[r2SCAN+rVV10] film of orthorhombic PbZrO3(001) (distorted by relaxation) on cubic FeCo(110) (remark: this method missed its lab check): film ε_∞,zz (z along the surface normal) = 5.73
[r2SCAN+rVV10 with HSE06 band edges] Re(0001) on Zr-ended CaZrO3(010) (orthorhombic perovskite structure): electron barrier height = 2.14 eV
[r2SCAN+rVV10] film of hexagonal TaSi2(10-10) on tetragonal Ti5Si4(101): ideal work of separation = 3.64 J m-2, minimum distance across the interface d_min = 2.36 Å, Φ(film) − Φ(substrate) = -0.64 eV
[DFT (r2SCAN)] Er on AlGaSb2(110): interfacial energy = -1.83 J m-2
[DFT (r2SCAN)] 4H-SiC–a-Lu2O3 interface (remark: a learned potential made the glass): density of the dielectric = 9.266 g/cm^3, ε_∞ of the gate dielectric = 3.665
[r2SCAN with HSE06 band edges] TiCu2Al on Ge(110) (remark: this method failed its lab check): electron barrier height = 0.14 eV, hole barrier height = 0.51 eV
[r2SCAN+rVV10] film of hexagonal Ta2AlC(0001) on orthorhombic InGaN2(100) [wurtzite (11-20)]: minimum distance across the interface d_min = 2.00 Å, dipole-induced potential shift at the interface = 1.49 eV
[a dielectric-dependent hybrid + spin-orbit coupling] KTaxSb1−xO3 (x = 0.25)/CaZrO3 on a (001) KTa0.25Sb0.75O3 substrate: valence band offset E_v(first layer) − E_v(second layer) = -0.083 eV, computed E_g(first layer) = 3.131 eV, computed E_g(second layer) = 6.188 eV